zinc-blende GaP (F-43m), Au on Ga's site, charge +1, spin 3/2, about Td symmetry, nucleus: Au with 4 P at 2.42 Å, part of the defect and with the most spin
functional: PBEsol on HSE06 geometries
remark: the ground state is unsure; a mean over unlike nuclei or directions; not a gapped ground state in this method
net spin on the atom (in its Voronoi cell): 0.419 electrons

indium phosphide (InP), In<sub>P</sub>, charge 0, spin 1, about C3v symmetry, nucleus: In with 4 P at 2.55 to 2.56 Å, 6.48 Å from the atom with the most spin, mean of 6 alike
functional: r2SCAN on HSE06 geometries
net spin on the atom (in its Voronoi cell): 0.014 electrons

4H-silicon carbide, F<sub>C</sub>-B<sub>Si</sub> associate, 4H polytype, charge +1, spin 1/2, on the hexagonal site of Si and the quasi-cubic site of C, about C1 symmetry, nucleus: F with 2 Si at 1.83 to 1.85 Å, part of the defect, 2.57 Å from the atom with the most spin
functional: PBEsol on HSE06 geometries
remark: this charge is never the stable one
net spin on the atom (in its Voronoi cell): 0.098 electrons

monoclinic hafnium oxide (P2<sub>1</sub>/c, monoclinic), Al<sub>Hf</sub>-Al<sub>Hf</sub> associate, charge -1, spin 1/2, about C1 symmetry, nucleus: Hf with 7 O at 2.02 to 2.32 Å, 2.18 Å from the atom with the most spin
functional: DD-PBE0 on HSE06 geometries
remark: this charge is never the stable one
net spin on the atom (in its Voronoi cell): -0.004 electrons

germanium (Ge), S<sub>Ge</sub>-Al<sub>Ge</sub> associate, at the measured lattice, charge 0, spin 1/2, about C3v symmetry, nucleus: Ge with 4 Ge at 2.45 Å, 3.92 Å from the atom with the most spin, mean of 6 alike
functional: PBEsol on HSE06 geometries
remark: the cell is far too small for this state; sensitive to the k-mesh
net spin on the atom (in its Voronoi cell): 0.014 electrons

beta-Si3N4 (P63/m), Nb on Si's site, charge -1, spin 1, about Cs symmetry, nucleus: Si with 4 N at 1.67 to 1.78 Å, 2.84 Å from the atom with the most spin
functional: DD-PBE0 on HSE06 geometries
net spin on the atom (in its Voronoi cell): 0.022 electrons

alpha-quartz germanium dioxide, Si<sub>Ge</sub>-Al<sub>Ge</sub> associate, charge 0, spin 1/2, about C1 symmetry, nucleus: Si with 4 O at 1.60 to 1.63 Å, part of the defect, 3.48 Å from the atom with the most spin
functional: r2SCAN on HSE06 geometries
remark: HSE06, which gave the structure, may spread the hole too far
net spin on the atom (in its Voronoi cell): -0.001 electrons

tetragonal rutile tin dioxide, Nb<sub>Sn</sub>-Al<sub>Sn</sub> associate, charge +1, spin 1/2, about Cs symmetry, nucleus: Sn with 6 O at 2.07 to 2.08 Å, 4.61 Å from the atom with the most spin
functional: DD-PBE0 on HSE06 geometries
net spin on the atom (in its Voronoi cell): -0.001 electrons

aluminum nitride (AlN), Ni<sub>Al</sub>, charge -2, spin 1/2, about Cs symmetry, nucleus: Ni with 4 N at 2.06 to 2.18 Å, part of the defect and with the most spin
functional: HSE
net spin on the atom (in its Voronoi cell): 0.977 electrons
net s spin on the atom (in its PAW sphere): 0.006 electrons
net p spin on the atom (in its PAW sphere): 0.007 electrons
net d spin on the atom (in its PAW sphere): 0.943 electrons

silicon (Si), Te<sub>Si</sub>-Bi<sub>Si</sub> associate, charge 0, spin 1/2, about C3v symmetry, nucleus: Si with 4 Si at 2.36 Å, 4.48 Å from the atom with the most spin, mean of 3 alike, the higher in isotropic coupling's size of 2 such
functional: HSE
remark: probably depends on the cell's size
net spin on the atom (in its Voronoi cell): 0.002 electrons
net s spin on the atom (in its PAW sphere): 0.002 electrons

monoclinic zirconia, Sc<sub>Zr</sub>-Ga<sub>Zr</sub> associate, charge -1, spin 1/2, about C1 symmetry, nucleus: Sc with 7 O at 2.06 to 2.29 Å, part of the defect, 2.29 Å from the atom with the most spin
functional: r2SCAN on HSE06 geometries
remark: this charge is never the stable one
net spin on the atom (in its Voronoi cell): -0.010 electrons

hexagonal lanthanum oxide, N<sub>O</sub>-N<sub>O</sub> associate, charge -1, spin 1/2, on the O site with 6 La at a mean 2.73 Å and the O site with 4 La at a mean 2.39 Å, about Cs symmetry, nucleus: La with 6 O at 2.37 to 2.80 Å and 1 N at 2.74 Å, 2.74 Å from the atom with the most spin
functional: DD-PBE0 on HSE06 geometries
remark: this charge is never the stable one
net spin on the atom (in its Voronoi cell): -0.005 electrons